First-principles data

With HSEsol, we obtain for an Al–Nb defect pair (Al_Sn–Nb_Sn) in rutile tin(IV) oxide [P42/mnm] (most favourable atomic arrangement for each defect charge) (remark: the supercell may bias an open shell's anisotropy; not checked against measurements) a lowest eigenvalue of the elastic dipole tensor in charge state +1, with the Fermi level at the VBM (positive for lattice expansion) of -17.3 eV, an intermediate principal value of the elastic dipole tensor (positive = expansive) for charge state +1, Fermi level at the VBM of -17.0 eV and a P_max(q = +1, EF = E_VBM), largest eigenvalue of the elastic dipole tensor (positive = expansion) of -4.5 eV. Calculations on In on Hf's site next to Nb on Hf's site in monoclinic HfO2 [P21/c] (in its lowest form at each charge) with r2SCAN (remark: not checked against measurements) yield a minimum principal component of the elastic dipole tensor for q = 0 (positive = expansive) of -2.1 eV, a middle principal value of the elastic dipole tensor Pij at q = 0 (positive = expands the crystal) of -0.3 eV and a highest principal component of the elastic dipole tensor, P_max (charge state 0, positive for expansion of the host) of 1.7 eV. Calculations on a Ga–H defect pair (Ga_Ge–H_i) in tetragonal germanium(IV) oxide (most favourable atomic arrangement for each defect charge) with r2SCAN (remark: not checked against measurements) yield a minimum principal component of the elastic dipole tensor for q = 0 (positive = expansive) of 4.1 eV, a middle principal value of the elastic dipole tensor Pij at q = 0 (positive = expands the crystal) of 7.9 eV and a highest principal component of the elastic dipole tensor, P_max (charge state 0, positive for expansion of the host) of 11.3 eV. With HSE06, we obtain for a B–Hf defect pair (B_Al–Hf_Al) in wurtzite aluminium nitride (most favourable atomic arrangement for each defect charge) (remark: not checked against measurements) a lowest eigenvalue of the elastic dipole tensor in charge state +1, with the Fermi level at the VBM (positive for lattice expansion) of -5.9 eV, an intermediate principal value of the elastic dipole tensor (positive = expansive) for charge state +1, Fermi level at the VBM of -4.0 eV and a P_max(q = +1, EF = E_VBM), largest eigenvalue of the elastic dipole tensor (positive = expansion) of -0.9 eV. With r2SCAN, we obtain for La on Zr's site next to Si on Hf's site in HfZrO4 [Pc] (an ordered alloy, in its lowest form at each charge) (remark: not checked against measurements) a lowest eigenvalue of the elastic dipole tensor in charge state -1, with the Fermi level at the VBM (positive for lattice expansion) of 16.7 eV, an intermediate principal value of the elastic dipole tensor (positive = expansive) for charge state -1, Fermi level at the VBM of 21.0 eV and a P_max(q = -1, EF = E_VBM), largest eigenvalue of the elastic dipole tensor (positive = expansion) of 26.2 eV. With r2SCAN, we obtain for an interstitial Ti atom (Ti_i) in zircon-type hafnium(IV) silicate (in the energetically most favorable arrangement on its migration route) (remark: depends on the cell's size; a rival form or path lies close; not checked against measurements) a lowest eigenvalue of the elastic dipole tensor in charge state +4, with the Fermi level at the VBM (positive for lattice expansion) of 15.9 eV, an intermediate principal value of the elastic dipole tensor (positive = expansive) for charge state +4, Fermi level at the VBM of 23.5 eV and a P_max(q = +4, EF = E_VBM), largest eigenvalue of the elastic dipole tensor (positive = expansion) of 27.7 eV. With r2SCAN, we obtain for B on C's site next to Be on Si's site in 4H-SiC [P63mc] (in its lowest form at each charge) (remark: not checked against measurements) a lowest eigenvalue of the elastic dipole tensor in charge state -2, with the Fermi level at the VBM (positive for lattice expansion) of -0.4 eV, an intermediate principal value of the elastic dipole tensor (positive = expansive) for charge state -2, Fermi level at the VBM of 4.7 eV and a P_max(q = -2, EF = E_VBM), largest eigenvalue of the elastic dipole tensor (positive = expansion) of 13.0 eV. With PBEsol, we obtain for an interstitial In atom (In_i) in C-type yttrium sesquioxide (in the energetically most favorable arrangement on its migration route) (remark: not checked against measurements) a lowest eigenvalue of the elastic dipole tensor in charge state +3, with the Fermi level at the VBM (positive for lattice expansion) of 10.3 eV, an intermediate principal value of the elastic dipole tensor (positive = expansive) for charge state +3, Fermi level at the VBM of 10.3 eV and a P_max(q = +3, EF = E_VBM), largest eigenvalue of the elastic dipole tensor (positive = expansion) of 12.4 eV. With HSE06, we obtain for interstitial Cl in CaF2 [Fm-3m] (in the lowest form on its migration path) (remark: not checked against measurements) a lowest eigenvalue of the elastic dipole tensor in charge state +1, with the Fermi level at the VBM (positive for lattice expansion) of 7.5 eV, an intermediate principal value of the elastic dipole tensor (positive = expansive) for charge state +1, Fermi level at the VBM of 16.4 eV and a P_max(q = +1, EF = E_VBM), largest eigenvalue of the elastic dipole tensor (positive = expansion) of 19.5 eV. Calculations on a Ge–N defect pair (Ge_Ga–N_i) in wurtzite gallium mononitride [P63mc] (most favourable atomic arrangement for each defect charge) with HSE06 (remark: not checked against measurements) yield a lowest eigenvalue of the elastic dipole tensor in charge state +1, with the Fermi level at the VBM (positive for lattice expansion) of 7.3 eV, an intermediate principal value of the elastic dipole tensor (positive = expansive) for charge state +1, Fermi level at the VBM of 13.6 eV and a P_max(q = +1, EF = E_VBM), largest eigenvalue of the elastic dipole tensor (positive = expansion) of 21.5 eV. With DD-r²SCAN, we obtain for B on Mg's site next to Na on Mg's site in MgO [Fm-3m] (in its lowest form at each charge) (remark: not checked against measurements) a minimum principal component of the elastic dipole tensor for q = 0 (positive = expansive) of 2.4 eV, a middle principal value of the elastic dipole tensor Pij at q = 0 (positive = expands the crystal) of 5.7 eV and a highest principal component of the elastic dipole tensor, P_max (charge state 0, positive for expansion of the host) of 11.8 eV. Calculations on an interstitial Co atom (Co_i) in theta-aluminum(III) oxide [C2/m] (in the energetically most favorable arrangement on its migration route) with HSE06 (remark: a rival form or path lies close; the supercell may bias an open shell's anisotropy; not checked against measurements) yield a minimum principal component of the elastic dipole tensor for q = 0 (positive = expansive) of 6.4 eV, a middle principal value of the elastic dipole tensor Pij at q = 0 (positive = expands the crystal) of 18.1 eV and a highest principal component of the elastic dipole tensor, P_max (charge state 0, positive for expansion of the host) of 20.5 eV. Calculations on a Te–H defect pair (Te_As–H_i) in ZB gallium monoarsenide (most favourable atomic arrangement for each defect charge) with HSE06 yield a minimum principal component of the elastic dipole tensor for q = 0 (positive = expansive) of 6.6 eV, a middle principal value of the elastic dipole tensor Pij at q = 0 (positive = expands the crystal) of 6.6 eV and a highest principal component of the elastic dipole tensor, P_max (charge state 0, positive for expansion of the host) of 7.2 eV. Calculations on a S–O defect pair (S_Si–O_i) in diamond cubic elemental silicon (most favourable atomic arrangement for each defect charge) with r2SCAN yield a minimum principal component of the elastic dipole tensor for q = 0 (positive = expansive) of -7.0 eV, a middle principal value of the elastic dipole tensor Pij at q = 0 (positive = expands the crystal) of 2.1 eV and a highest principal component of the elastic dipole tensor, P_max (charge state 0, positive for expansion of the host) of 12.9 eV. With HSE06, we obtain for a Be–Li defect pair (Be_Ga–Li_i) in beta-gallium sesquioxide [C2/m] (most favourable atomic arrangement for each defect charge) (remark: the supercell may bias an open shell's anisotropy; not checked against measurements) a lowest eigenvalue of the elastic dipole tensor in charge state +1, with the Fermi level at the VBM (positive for lattice expansion) of -7.4 eV, an intermediate principal value of the elastic dipole tensor (positive = expansive) for charge state +1, Fermi level at the VBM of 2.5 eV and a P_max(q = +1, EF = E_VBM), largest eigenvalue of the elastic dipole tensor (positive = expansion) of 8.1 eV. Calculations on C on As's site next to a vacancy of B in cubic BAs [F-43m] (in its lowest form at each charge) with r2SCAN (remark: the spin is unsure; not checked against measurements) yield a lowest eigenvalue of the elastic dipole tensor in charge state -1, with the Fermi level at the VBM (positive for lattice expansion) of -15.9 eV, an intermediate principal value of the elastic dipole tensor (positive = expansive) for charge state -1, Fermi level at the VBM of -15.9 eV and a P_max(q = -1, EF = E_VBM), largest eigenvalue of the elastic dipole tensor (positive = expansion) of -0.3 eV. Calculations on Ge on La's site next to Y on La's site in hexagonal La2O3 [P-3m1] (in its lowest form at each charge) with HSE06 (remark: not checked against measurements) yield a lowest eigenvalue of the elastic dipole tensor in charge state +1, with the Fermi level at the VBM (positive for lattice expansion) of -15.2 eV, an intermediate principal value of the elastic dipole tensor (positive = expansive) for charge state +1, Fermi level at the VBM of -12.7 eV and a P_max(q = +1, EF = E_VBM), largest eigenvalue of the elastic dipole tensor (positive = expansion) of 3.4 eV. Calculations on Li on Be's site next to a vacancy of O in wurtzite BeO [P63mc] (in its lowest form at each charge) with DD-r²SCAN (remark: not checked against measurements) yield a lowest eigenvalue of the elastic dipole tensor in charge state -1, with the Fermi level at the VBM (positive for lattice expansion) of -1.8 eV, an intermediate principal value of the elastic dipole tensor (positive = expansive) for charge state -1, Fermi level at the VBM of 5.6 eV and a P_max(q = -1, EF = E_VBM), largest eigenvalue of the elastic dipole tensor (positive = expansion) of 7.0 eV. With HSE06, we obtain for S on C's site next to a vacancy of C in C [Fd-3m] (in its lowest form at each charge) a minimum principal component of the elastic dipole tensor for q = 0 (positive = expansive) of -29.8 eV, a middle principal value of the elastic dipole tensor Pij at q = 0 (positive = expands the crystal) of 19.1 eV and a highest principal component of the elastic dipole tensor, P_max (charge state 0, positive for expansion of the host) of 19.1 eV. With HSE06, we obtain for a Mg–Li defect pair (Mg_Si–Li_i) in α-quartz silicon(IV) oxide (most favourable atomic arrangement for each defect charge) (remark: the supercell may bias an open shell's anisotropy; not checked against measurements) a minimum principal component of the elastic dipole tensor for q = 0 (positive = expansive) of -0.2 eV, a middle principal value of the elastic dipole tensor Pij at q = 0 (positive = expands the crystal) of 4.4 eV and a highest principal component of the elastic dipole tensor, P_max (charge state 0, positive for expansion of the host) of 10.7 eV.